Simulation summary

Q: What does PET-MAD-S 1.6 (machine-learned potential) give for calcium lead germanide (Ca2Pb3Ge3) (space group P-4m2, tetragonal)?
A: The formation energy per atom is -0.2 eV per atom.

Q: What does DFT (r2SCAN) give for Cd7ZnSe8 (space group P3m1)?
A: The formation energy per atom is -0.8 eV per atom.

Task: estimate the DFT (r2SCAN) result for vanadium lead silicide (V10Pb3Si3) (space group P-62m, hexagonal).
Answer: formation energy per atom 0.1 eV per atom

Q: What does DFT-PBEsol give for indium gallium aluminum oxide (InGaAl2O6) (space group R3, rhombohedral) (ordered R3 structure with 62% unlike-atom pairs)?
A: The formation energy per atom is -2.4 eV per atom.

Q: What does PET-OMat-S (machine-learned potential) give for cobalt indium nitride (Co3InN) (space group Pm-3m, cubic)?
A: The formation energy per atom is -0.1 eV per atom.

Q: What does DFT (LDA) give for LiAg2P (space group Fm-3m) (remark: doubtful: it includes the strain energy of another functional's geometry)?
A: The formation energy per atom is -0.2 eV per atom.

Q: What does MACE-MPA-0 (machine-learned potential) give for ZrSiC2 (space group P3m1, trigonal) (ordered P3m1 structure with 12% unlike-atom pairs)?
A: The formation energy per atom is -0.1 eV per atom.

Q: What does DFT (LDA) give for BaSrPb2O6 (space group P4mm)?
A: The formation energy per atom is -2.0 eV per atom.

Q: What does DFT-PBE give for Ge3Sn (space group P2/m, monoclinic)?
A: The formation energy per atom is 0.1 eV per atom.

Task: estimate the SevenNet-l3i5 (machine-learned potential) result for Pt3Zn3Ga2 (space group Pmm2).
Answer: formation energy per atom -0.5 eV per atom

Task: estimate the DFT-PBEsol result for TmAg2In intermetallic (space group Fm-3m, cubic).
Answer: formation energy per atom -0.3 eV per atom

Task: estimate the DFT (r2SCAN) result for CdI2-type platinum diselenide (remark: doubtful: it includes the strain energy of another functional's geometry).
Answer: formation energy per atom -0.4 eV per atom

Task: estimate the PBE+D3(BJ) result for ReSSe (space group P3m1, trigonal).
Answer: formation energy per atom -0.2 eV per atom

Task: estimate the PBE+D2 result for FeCoNi2 intermetallic (space group R-3m, rhombohedral) (remark: doubtful: it includes the strain energy of another functional's geometry).
Answer: formation energy per atom 0.0 eV per atom

Q: What does rev-vdW-DF2 give for Sn2SbS2Br3 (space group Cmc21)?
A: The formation energy per atom is -0.7 eV per atom.

Q: What does DFT-PBEsol give for In3Ga intermetallic (space group Fm-3m, cubic)?
A: The formation energy per atom is 0.1 eV per atom.

Q: What does MACE-MPA-0 (machine-learned potential) give for lanthanum lutetium oxide (La3LuO6) (space group Pm, monoclinic)?
A: The formation energy per atom is -3.6 eV per atom.

Task: estimate the PET-MAD-S 1.6 (machine-learned potential) result for Pb3Si3N8 (space group Pm, monoclinic).
Answer: formation energy per atom 0.0 eV per atom

Task: estimate the DFT (r2SCAN) result for Au3Ag4In5 (space group Cm).
Answer: formation energy per atom -0.1 eV per atom

Q: What does PBE+U give for Mg3Cr4O6F6 (space group I-43m)?
A: The formation energy per atom is -2.6 eV per atom.

Q: What does DFT-PBE give for iron zinc carbide (FeZn3C4) (space group Immm, orthorhombic) (remark: doubtful: it includes the strain energy of another functional's geometry)?
A: The formation energy per atom is 0.8 eV per atom.

Task: estimate the DFT (r2SCAN) result for Au3Cu3Sn5Bi (space group P3m1).
Answer: formation energy per atom 0.0 eV per atom

Task: estimate the DFT-PBE result for silver gallium oxide (AgGaO2) (space group P3m1, trigonal).
Answer: formation energy per atom -0.9 eV per atom

Q: What does DFT-PBEsol give for MgSiBi2 (space group P3m1, trigonal)?
A: The formation energy per atom is 0.3 eV per atom.